| Compound | Symmetry | Functional | Result |
|---|---|---|---|
| InGa3N4 | Cm | the study of doping limits (r²SCAN, against HSE06's band edges) | n-type doping limit below the conduction-band bottom -1.43 eV; p-type doping limit above the valence-band top 0.44 eV; lower doping limit -1.43 eV |
| CdZnSi2As4 | No. 82 | the study of doping limits (r²SCAN, against HSE06's band edges) | n-type doping limit below the conduction-band bottom 0.40 eV; p-type doping limit above the valence-band top -0.09 eV |
| cubic ZnS | - | the study of doping limits (r²SCAN, against HSE06's band edges) | n-type doping limit below the conduction-band bottom 0.12 eV; p-type doping limit above the valence-band top -0.36 eV; higher doping limit 0.12 eV |
| SrEr2Se4 | Pnma | the study of doping limits (r²SCAN+rVV10, against HSE06's band edges) | n-type doping limit below the conduction-band bottom -0.60 eV; p-type doping limit above the valence-band top -0.38 eV |
| CdIn2SnAs4 | I-42m | the study of doping limits (r²SCAN+rVV10, against HSE06's band edges) | n-type doping limit below the conduction-band bottom -0.55 eV; p-type doping limit above the valence-band top 0.18 eV; lower doping limit -0.55 eV |
| Na3VO3S | R3c | the study of doping limits (r²SCAN, against HSE06's band edges) | n-type doping limit below the conduction-band bottom 0.384 eV; p-type doping limit above the valence-band top 1.03 eV |
| SrZn2As2 | No. 164 | the study of doping limits (r²SCAN, against HSE06's band edges) | n-type doping limit below the conduction-band bottom 0.009 eV; p-type doping limit above the valence-band top -0.95 eV |
| Nowotny–Juza LiZnP | - | the study of doping limits (r²SCAN, against HSE06's band edges) | n-type doping limit below the conduction-band bottom 0.66 eV; p-type doping limit above the valence-band top -0.29 eV; lower doping limit -0.29 eV |
| AgAuTeSe3 | No. 11 | the study of doping limits (r²SCAN+rVV10, against HSE06's band edges) | n-type doping limit below the conduction-band bottom -0.37 eV |
| Mg8ZnN6 | No. 193 | the study of doping limits (r²SCAN, against HSE06's band edges) | n-type doping limit below the conduction-band bottom -0.32 eV; p-type doping limit above the valence-band top 0.19 eV |
| ZrS3 | No. 11 | the study of doping limits (r²SCAN+rVV10, against HSE06's band edges) | n-type doping limit below the conduction-band bottom -0.71 eV; p-type doping limit above the valence-band top -0.32 eV |
| NaCuZrSe3 | No. 62 | the study of doping limits (r²SCAN+rVV10, against HSE06's band edges) | n-type doping limit below the conduction-band bottom -0.03 eV |
| Ag2HgSnS4 | No. 121 | the study of doping limits (r²SCAN, against HSE06's band edges) | n-type doping limit below the conduction-band bottom -0.12 eV; p-type doping limit above the valence-band top 0.33 eV |
| ordered MgTe0.5Se0.5 | No. 160 | the study of doping limits (r²SCAN+rVV10, against HSE06's band edges) | n-type doping limit below the conduction-band bottom -0.60 eV; p-type doping limit above the valence-band top 0.13 eV; lower doping limit -0.60 eV |
| K2C2 | No. 142 | the study of doping limits (r²SCAN, against HSE06's band edges) | n-type doping limit below the conduction-band bottom 0.13 eV |
| YAM (Y4Al2O9) | - | the study of doping limits (r²SCAN, against HSE06's band edges) | n-type doping limit below the conduction-band bottom 0.64 eV; p-type doping limit above the valence-band top 1.39 eV |
| NdScO3 | No. 62 | the study of doping limits (r²SCAN, against HSE06's band edges) | n-type doping limit below the conduction-band bottom 0.60 eV; p-type doping limit above the valence-band top 0.73 eV |
| ZnSb2O6 | P42/mnm | the study of doping limits (r²SCAN, against HSE06's band edges) | n-type doping limit below the conduction-band bottom -1.44 eV; p-type doping limit above the valence-band top 1.56 eV |
| SrCd3O4 | Cmmm | the study of doping limits (r²SCAN, against HSE06's band edges) | n-type doping limit below the conduction-band bottom -1.409 eV |
| Na2Sn2Ge2O7 | No. 147 | the study of doping limits (r²SCAN, against HSE06's band edges) | n-type doping limit below the conduction-band bottom 0.08 eV |
| Ba3GaN3 | No. 176 | the study of doping limits (r²SCAN, against HSE06's band edges) | n-type doping limit below the conduction-band bottom -0.851 eV; p-type doping limit above the valence-band top 1.03 eV |
| luzonite-type InGa3P4 | P-43m | the study of doping limits (r²SCAN+rVV10, against HSE06's band edges) | n-type doping limit below the conduction-band bottom -0.16 eV; p-type doping limit above the valence-band top -0.52 eV; lower doping limit -0.52 eV |
| Sc6SeO12 | R-3 | the study of doping limits (r²SCAN, against HSE06's band edges) | n-type doping limit below the conduction-band bottom 1.75 eV; p-type doping limit above the valence-band top 0.96 eV |
| CuCd2InS4 | No. 121 | the study of doping limits (r²SCAN, against HSE06's band edges) | n-type doping limit below the conduction-band bottom -0.06 eV; p-type doping limit above the valence-band top 0.57 eV |